Simulation summary

compound & space group & case & functional & remark & substitutional energy [eV] \\
\hline
hafnium niobium phosphide (HfNb$_2$P) & No. 63 & Ti$_\text{Hf}$ defect, 1/6 substitution & r2SCAN & - & 0.40 \\
V-Co compound V$_3$Co & No. 223 & Hf$_\text{V}$ defect, 1/24 substitution & SevenNet-0 (machine-learned potential) & - & 0.98 \\
HfSiO$_4$ & No. 141 & Au$_\text{Hf}$ defect, 1/8 substitution & PET-OMat-S (machine-learned potential) & - & 13.80 \\
Mg-Pt-Al compound Mg$_3$Pt$_3$Al$_2$ & No. 193 & In$_\text{Mg}$ defect, 1/12 substitution & PBEsol & - & 0.23 \\
Au-Ga-Sn compound Au$_2$Ga$_2$Sn & No. 194 & Si$_\text{Ga}$ defect, 1/12 substitution & HSE06 & doubtful: it includes the strain energy of another functional's geometry & 0.78 \\
hexagonal Ti$_5$Si$_3$ & - & Cd$_\text{Ti}$ defect (15-fold site), 1/20 substitution & BLYP & doubtful: it includes the strain energy of another functional's geometry & 1.88 \\
ordered Hf$_{0.5}$Zr$_{0.5}$Ga$_3$ & No. 123 & Sn$_\text{Ga}$ defect (next to 8 Ga and 4 Hf), 1/24 substitution & PET-OMat-S (machine-learned potential) & - & 0.78 \\
CN & No. 58 & Ga$_\text{N}$ defect, 1/24 substitution & LDA & doubtful: it includes the strain energy of another functional's geometry & 6.46 \\
MgScInS4 & Imma & Cl substituting for S (next to 1 In, 1 Mg and 2 Sc), 1 in 16 & r2SCAN & - & 0.02 \\
strontium niobium oxide (Sr$_3$Nb$_4$O$_{12}$) & No. 204 & Ta$_\text{Nb}$ defect, 1/8 substitution & r2SCAN & - & -0.54 \\
ordered CaGa$_{0.5}$Al$_{0.5}$ & No. 63 & Pb$_\text{Ga}$ defect, 1/8 substitution & r2SCAN & - & 0.01 \\
Nb$_5$CrCN$_5$ & No. 6 & Bi$_\text{Nb}$ defect (site 5 of 5), 1/10 substitution & r2SCAN & not the ground state & 6.49 \\
layered hexagonal MgMoN$_2$ & - & Fe$_\text{Mo}$ defect, 1/8 substitution & HSE06 & doubtful: it includes the strain energy of another functional's geometry & 3.98 \\
ordered Hf$_{0.8}$Zr$_{0.2}$S$_2$ & No. 164 & Ta$_\text{Hf}$ defect (site 2 of 2), 1/12 substitution & r2SCAN+rVV10 & - & 2.40 \\
RbCuC2 & P42/mmc & Ba substituting for Rb, 1 in 8 & r2SCAN+D4 & - & -0.90 \\
V-Fe compound V$_3$Fe & No. 223 & Co$_\text{Fe}$ defect, 1/8 substitution & r2SCAN & - & -0.47 \\
cobalt nickel boride (Co$_2$NiB) & No. 5 & Fe$_\text{Ni}$ defect, 1/8 substitution & HSE06 & doubtful: it includes the strain energy of another functional's geometry & -0.15 \\
HfTi$_2$GeO$_8$ & No. 25 & F$_\text{O}$ defect (site 6 of 8), 1/32 substitution & PBEsol & - & -0.27 \\
In$_2$SnGeTe$_4$ & No. 10 & Sb$_\text{Ge}$ defect, 1/4 substitution & r2SCAN & - & -0.10 \\
In$_6$Ga$_2$As$_7$Sb & No. 8 & Mg$_\text{In}$ defect (site 2 of 6), 1/18 substitution & PBEsol & - & 0.00 \\
barium vanadium oxide (Ba$_5$V$_5$O$_{14}$) & No. 164 & F$_\text{O}$ defect (2-fold site), 1/14 substitution & PBEsol & doubtful & 0.37 \\
Ni$_2$SbTe$_3$ & No. 164 & Ga$_\text{Ni}$ defect (next to 6 Te), 1/12 substitution & PBEsol & - & 0.45 \\
silver chloride (AgCl) & No. 160 & S$_\text{Cl}$ defect (site 2 of 4), 1/16 substitution & LDA & doubtful: it includes the strain energy of another functional's geometry & 1.05 \\
TiO$_2$-II & - & Co$_\text{Ti}$ defect, 1/8 substitution & PBEsol & doubtful & 7.34 \\